Computed values

According to PET-OMAD-S (machine-learned potential), MoZn₂Al (P4/mmm) has a bulk modulus K of 142 GPa.
At the SevenNet-0 (machine-learned potential) level, BaInGeH (P3m1) shows a c44 of 12.34 GPa, a Poisson's ratio ν_H in the Hill approximation of 0.321, a polycrystalline P-wave velocity of 2.858 km/s, a v_t (polycrystal) of 1.468 km/s and a Debye temperature from elastic wave velocities of 167.2 K.
According to PBEsol, Cd₂Al₂SiGeN₆ (P1) has an average volume per atom of 11.7 Å³/atom.
According to r²SCAN, MgGa₂As₂O₇ (R32) has an effective mass of electrons of 1.64 m_0.
According to LDA, CdNiC2O6 (R-3) (+2% biaxial strain in the (0001) plane) has a theoretical electronic band gap of 1.25 eV.
At the r2SCAN0 level, Li₂MgCdBi₂ (P-4m2) shows a theoretical electronic band gap of 1.20 eV.
According to PBEsol, SrBi2S6 (P-31m) (-1% uniaxial strain along [1-100]) has an average volume per atom of 27.2 Å³/atom.
According to PBEsol, ruthenium tetraphosphide (RuP₄) (C222₁) has an effective mass of electrons of 0.33 m_0.
At the PBEsol level, RuPtAgAl₃ (Amm2) (lattice parameters set to RuPtCuAl₃ values) shows a density of states within about 0.2 eV of the Fermi energy of 0.460 states/eV per atom, a directionally averaged bare plasma frequency of 4.388 eV and a direction-averaged ρλ of 12.25 10⁻¹⁶ Ω m².
According to r²SCAN, Li5Cl4F (R-3m) has a theoretical E_g^dir of 6.357 eV.
According to r²SCAN, NbVAl (Imma) has a resistivity ρ at 300 K of 53.9 micro-ohm cm.
At the HSE06 level, CaIrCuSi₂ (I-4m2) shows an enthalpy of formation of -0.62 eV per atom.